Simulation summary

Within r²SCAN, Th<sub>3</sub>CmO<sub>8</sub> [R-3m] is found to have an electrons per atom (filled shells, Th 6d) of 1.3, a band centre from the Fermi level (filled shells, Th 6d) of -3.17 eV, an electrons per atom (filled shells, Th 5f) of 0.6, a band centre from the Fermi level (filled shells, Th 5f) of -1.85 eV, an electrons per atom (filled shells, Cm 6d) of 1.2 and a band centre from the Fermi level (filled shells, Cm 6d) of -3.09 eV.
Within r2SCAN+rVV10, C<sub>7</sub>H<sub>12</sub>O<sub>6</sub> [P2<sub>1</sub>] is found to have an electrons per atom (filled shells, C 2p) of 2.5, a band centre from the valence band top (filled shells, C 2p) of -5.16 eV, an electrons per atom (filled shells, H 1s) of 0.6, a band centre from the valence band top (filled shells, H 1s) of -5.28 eV, an electrons per atom (filled shells, O 2p) of 4.7 and a band centre from the valence band top (filled shells, O 2p) of -3.79 eV.
Within r²SCAN, Pd8In2Al [Immm] is found to have an electrons per atom (filled shells, Pd 4d) of 9.4, a band centre from the Fermi level (filled shells, Pd 4d) of -2.73 eV, an electrons per atom (filled shells, In 5s) of 1.1, a band centre from the Fermi level (filled shells, In 5s) of -6.20 eV, an electrons per atom (filled shells, In 5p) of 1.9 and a band centre from the Fermi level (filled shells, In 5p) of -3.58 eV.
Within r²SCAN, CeCu2Al3 [P6/mmm] is found to have an electrons per atom (filled shells, Ce 5d) of 2.5, a band centre from the Fermi level (filled shells, Ce 5d) of -2.45 eV, an electrons per atom (filled shells, Ce 4f) of 1.1, a band centre from the Fermi level (filled shells, Ce 4f) of -0.33 eV, an electrons per atom (filled shells, Cu 3d) of 9.7 and a band centre from the Fermi level (filled shells, Cu 3d) of -3.81 eV.